Computed values

According to r2SCAN+D3(BJ), neutral v_{Al} in ordered Ga0.75Al0.25Se (P6_3mc, No. 186) (periodic cell with 48 atoms) has a mean outward shift of the defect site's first shell of neighbours of -0.117 Å and a largest shift of a host atom of 0.534 Å.